Calculated properties

Q³ α-cristobalite SiO2(101) surface (4.9 SiOH nm⁻²), band of the Si-O stretch of OH bonded to Si (mixed with the bend of OH bonded to Si; motion of the slab's own bonds; 9 modes per cell) at the reacting site before the step O-H* + Hf(OiPr)4 → O-Hf(OiPr)3* + iPrOH, 1.6 nm² cell by rev-vdW-DF2 (remark: not checked against measurements) -> IR band intensity per simulation cell (electric field along the surface normal) 610 km/mol